DFT results

With MACE-MPA-0 (machine-learned potential), we obtain for Sr2TiNbO6 [P4/mmm] an average volume per atom of 13.0 Å³/atom.